When PdSeO4 (space group C2/c) is calculated with r²SCAN+rVV10 with independent particles and HSE06's gap, the ion-clamped dielectric constant within the independent-particle approximation (IPA) is 3.97, the Abbe value is 17.6, the spread in the absorption edge across light polarizations is 0.06 eV and the absorption coefficient at 589 nm is 0.00 per μm.